First-principles data

Formula & Space group & Theory & Resistivity ρ at 300 K [uOhm cm] \\
\hline
MgRh$_{3}$B (magnesium rhodium boride) & #221 & GGA-PBEsol & 22 \\
Mo-Ru-Rh-Pt compound MoRuRhPt & #47 & GGA-PBEsol & 19 \\
TaMo$_{2}$Si$_{6}$ (tantalum molybdenum silicide) & #21 & r2SCAN meta-GGA & 49 \\
Sc-Pd-Rh compound Sc$_{2}$PdRh & #123 & GGA-PBEsol & 9 \\